## Zr5Ru4Ni [P4/mmm], (101) surface, 9.5 Å film
PBEsol results
surface energy per unit area: 2.62 J/m2

## CdCu$_{2}$GeTe$_{4}$ [I-42m], Sc$_{\mathrm{Cd}}$, 1 of 4 replaced
r²SCAN results
energy of substitution: -1.11 eV

## BiAg$_{4}$Sb [F-43m], V$_{\mathrm{Ag}}^{0}$, 24-atom supercell, referenced to the pure elements
HSE06 results
remark: doubtful: it includes the strain energy of another functional's geometry
defect formation energy: 0.50 eV

## Cu$_{2}$Sc$_{2}$Si$_{3}$ [P2$_{1}$/m], V$_{\mathrm{Si}}^{0}$ (6-fold site), 28 atoms per supercell
r2SCAN+D3(BJ) results
average DOS within approximately ±0.4 eV of the Fermi level: 0.317 states/eV per atom